When the (101) face of Sr₂RhO₄ in #142 (top layer O, then SrO and Rh) is calculated with r2SCAN, the direction-averaged surface stress (tensile positive) is 0.6 N/m.

When the (001) face of Ba₂SrIn₂O₆ in #139 (top layer O, then Ba) is calculated with r2SCAN, the direction-averaged surface stress (tensile positive) is 1.6 N/m.

When the (001) surface of WMo3 in P4/mmm (ending in half a plane of Mo over Mo and W) is calculated with r2SCAN, the direction-averaged surface stress (tensile positive) is 4.2 N/m.

We ran r2SCAN+rVV10 on the (0001) face of BaCuAs in #194 (top layer a half-occupied layer of Ba, then CuAs) and found that its direction-averaged surface stress (tensile positive) is 0.7 N/m.

We ran r2SCAN on the (101) surface of Ca2PdZn2 in Immm (ending in half a plane of Zn over Ca) and found that its direction-averaged surface stress (tensile positive) is 0.6 N/m.

When the (110) face of TmSb in #225 (top layer TmSb, then TmSb) is calculated with r2SCAN+rVV10, the direction-averaged surface stress (tensile positive) is 1.3 N/m.

When the (010) face of AgInTiS₃ in #63 (top layer Ag, then In) is calculated with r2SCAN, the direction-averaged surface stress (tensile positive) is -1.0 N/m.

We ran r2SCAN on the (100) face of Sc₂Nb in #12 (top layer Sc, then ScNb) and found that its direction-averaged surface stress (tensile positive) is 0.8 N/m.

When the (010) surface of Nd2AuP2O in C2/m (ending in Nd2AuP2O over Nd2AuP2O) is calculated with r2SCAN, the direction-averaged surface stress (tensile positive) is 0.5 N/m.

When the (100) face of Zr₂Pd₃Cu in #99 (top layer a half-occupied layer of ZrPd₂, then ZrPdCu) is calculated with r2SCAN, the direction-averaged surface stress (tensile positive) is 1.1 N/m.

When the (112̄0) face of 6H-ZnSe (top layer ZnSe, then ZnSe) is calculated with r2SCAN, the direction-averaged surface stress (tensile positive) is 0.2 N/m.

We ran r2SCAN+U+rVV10 on the (001) face of Rb₃Mn₂Cl₇ in #139 (top layer Cl, then Rb) and found that its direction-averaged surface stress (tensile positive) is 0.0 N/m.

When the (001) face of Zr₂Cu in #139 (top layer Zr, then Cu) is calculated with r2SCAN, the direction-averaged surface stress (tensile positive) is 3.0 N/m.

When the (110) face of Pt₄B₃ in #15 (top layer B, then Pt and Pt) is calculated with r2SCAN, the direction-averaged surface stress (tensile positive) is 2.7 N/m.

We ran r2SCAN on the (104) face of Fe₃CoAl₄ in #123 (top layer Fe₃CoAl₄, then Fe₃CoAl₄) and found that its direction-averaged surface stress (tensile positive) is 1.6 N/m.

We ran r2SCAN on the (331) surface of Be2C in Fm-3m (ending in Be over C) and found that its direction-averaged surface stress (tensile positive) is 2.0 N/m.